Calculated properties

Calculations on the Se 3d5/2 core level of WMo3Se8 (P-6m2) with DFT-HSE06 yield a binding energy EB (E_VBM = 0) of 53.38 eV.
Calculations on conduction electrons in Ca6Si2O (Fm-3m) with HSE06+SOC yield a Seebeck coefficient at 900 K and a carrier concentration of 1e+18 cm⁻³ of -353 μV K⁻¹, a Seebeck coefficient at 900 K and a carrier concentration of 1e+19 cm⁻³ of -321 μV K⁻¹, a Seebeck coefficient at 900 K and a carrier concentration of 1e+20 cm⁻³ of -156 μV K⁻¹ and a Seebeck coefficient at 900 K and a carrier concentration of 1e+21 cm⁻³ of -87 μV K⁻¹.
With DFT-r2SCAN, we obtain for BiInF6 (R-3) (remark: without LO-TO splitting) a highest Γ-point phonon frequency of 553 cm-1.
Calculations on YBiS3 (P21/m) with DFT-HSE06 yield an ion-clamped dielectric constant of 6.82, an index of refraction (n) of 2.61, an optical birefringence of 0.489, a normal-incidence reflectivity from ε∞ of 0.199 and an electronic polarizability of 20.3 Å³ per formula unit.